First-principles data

GaAl4BAs6 (Cm) / hybrid DFT (HSE06) / energy of formation -0.41 eV per atom
BaTe3 (C2/m) / DFT (r2SCAN) / energy of formation -1.00 eV per atom
MgCu2GeTe4 (I-42m) / optPBE-vdW / energy of formation -0.28 eV per atom
Hg4ZnSe4Te (Imm2) / optPBE-vdW / energy of formation -0.19 eV per atom
Al7P5Sb2 (R3m) / PBEsol+D3 (remark: doubtful: it includes the strain energy of another functional's geometry) / energy of formation -0.37 eV per atom
Sr3CaSe8 (P2) / AM05 / energy of formation -1.39 eV per atom
BaSrNi2Si2 (P4mm) / rev-vdW-DF2 / energy of formation -0.51 eV per atom
W2Ti2Si3Ge (Pm) / WC (remark: doubtful: it includes the strain energy of another functional's geometry) / energy of formation -0.28 eV per atom
Pb2Sn4Te3Se3 (C2/m) / MS-PBEl (remark: doubtful: it includes the strain energy of another functional's geometry) / energy of formation -0.33 eV per atom
Ti2NbRuAl4 (Pmmm) / DFT (PBEsol) / energy of formation -0.43 eV per atom
Sc4PAsBiSb (P2/m) / hybrid DFT (HSE06) / energy of formation -1.30 eV per atom
SrYInSnO6 (R3) / hybrid DFT (HSE06) / energy of formation -2.43 eV per atom